{"formula": "ZnBeSeTe", "sg": "No. 156", "xc": "PBE0", "computed bandgap [eV]": 2.78}
{"formula": "RuAu₃Al₄", "sg": "No. 123", "xc": "r2SCAN meta-GGA", "ρ_calc [g/cm³]": 10.93, "average nearest-neighbor distance [Å]": 2.684, "unit cell dimension a [Å]": 4.273, "length of lattice vector c [Å]": 6.657, "mean bond length between the Au site and its 12 nearest neighbours [Å]": 2.824}
{"formula": "HfNbSe₂Te₂", "sg": "No. 12", "case": "under biaxial strain of +0.5% in the (100) plane", "xc": "rev-vdW-DF2", "density of electronic states g(E) within roughly 0.2 eV on either side of the Fermi level [states/eV per atom]": 0.502, "elastic strain energy [meV/atom]": 0.394, "average in-plane normal stress (+ tensile, − compressive) [GPa]": 0.549}
{"formula": "CuNCO", "sg": "No. 11", "case": "under biaxial strain of +0.75% in the (001) plane", "xc": "HSE06+D3", "longest O bond length in the first coordination shell [Å]": 1.179, "εzz (z normal to the (001) plane) [%]": -0.883}